Compound & Case & Functional & Remark & Quadrupole coupling C_Q of ¹¹⁵In [MHz] & Field-gradient asymmetry η \\
\hline
amorphous InGaZnO4 (a-InGaZnO4) & In atom (bonded to 6 O; 3.79 Å from the defect) at an O vacancy holding one H (charge +1; as H on metal; the missing O was bonded to 3 In and 1 Ga; nearest metals Ga at 1.9 Å, In at 2.2 Å, In at 2.4 Å, In at 2.6 Å and Ga at 3.6 Å) & r²SCAN & such values missed their lab check, which had only other elements; a learned potential made the glass & 166 & 0.71 \\